Simulation summary

CH2OH/RuAl(100) (Al-terminated) / rev-vdW-DF2 / nearest surface Al distance from adsorbate C 2.06 Å / nearest surface Al distance from adsorbate O 1.97 Å / length of the C–H bond in the adsorbed state 1.10 Å / length of the C–O bond in the adsorbed state 1.52 Å / length of the O–H bond in the adsorbed state 0.97 Å
CH3 adsorbed on Al-terminated θ-CuAl2(001) precovered with 15.7 Al per nm², lateral cell area: 1.46 nm² / rev-vdW-DF2 / nearest surface Al distance from adsorbate C 1.98 Å / length of the C–H bond in the adsorbed state 1.10 Å
CCN adsorbed on Al-terminated γ-TiAl(110) / rev-vdW-DF2 / nearest surface Al distance from adsorbate C 2.09 Å / nearest surface Ti distance from adsorbate C 2.14 Å / nearest surface Al distance from adsorbate N 1.98 Å / nearest surface Ti distance from adsorbate N 2.08 Å / r(C–C) within the adsorbate 1.43 Å / length of the C–N bond in the adsorbed state 1.41 Å
CpH adsorbed on Al-terminated Al3Ta(110) / rev-vdW-DF2 / nearest surface Al distance from adsorbate C 2.14 Å / largest C-C bond length inside the adsorbate 1.53 Å
ring-C6 adsorbed on Al-terminated Al3Ti(110), ring-C6: a ring of bare carbon atoms / rev-vdW-DF2 (remark: the surface itself rearranges) / nearest surface Al distance from adsorbate C 1.94 Å / nearest surface Ti distance from adsorbate C 2.22 Å / largest C-C bond length inside the adsorbate 1.43 Å
CH on the Al/Sc-terminated (111) surface of Al3Sc / rev-vdW-DF2 / nearest surface Al distance from adsorbate C 2.04 Å / nearest surface Sc distance from adsorbate C 2.72 Å / length of the C–H bond in the adsorbed state 1.11 Å
CH3CH(CH2)NC(CH3)NCH(CH3)CH3 on the Al/Ni-terminated (110) surface of NiAl / rev-vdW-DF2 / nearest surface Al distance from adsorbate C 2.14 Å / nearest surface Ni distance from adsorbate C 2.23 Å / nearest surface Al distance from adsorbate N 1.95 Å / largest C-C bond length inside the adsorbate 1.54 Å / d_max(C-N) within the adsorbate 1.49 Å
SiMe4 adsorbed on bare α-Al2O3(0001), non-dissociative adsorption, θ = 0.73 nm⁻² / r2SCAN+rVV10 / minimum C-Al distance between adsorbate C and surface Al 2.38 Å / largest Δr(Si–C) upon adsorption 0.026 Å